Crystal; Symmetry; Case; Theory; Electron affinity [eV]
Mg5Se4Te; I-4m2; (100) surface, 4.3 Å film; HSE06 hybrid DFT; 2.97
Cu₂MoSe₄; -; 2D sheet; HSE12s; 4.35
BaScAuS3; P21/m; (010) surface, 5.9 Å film; DFT (PBEsol); 3.53
KHfO₃; #15; (001)-oriented surface, 8.3-Å-thick slab; HSE06 hybrid DFT; 1.86
Cs₂MnBr₆; #225; (111)-oriented surface, 12.2-Å-thick slab; r2SCAN meta-GGA; 5.42
Sc₂GaAlN₄; #12; (010)-oriented surface, 7.7-Å-thick slab; HSE06 hybrid DFT; 2.35
YZnPS; #166; 2D sheet, number of layers: 1; HSE06+D3; 4.81
Sn₂S₃Se; #2; 2D sheet, number of layers: 1; HSE06+D3; 4.95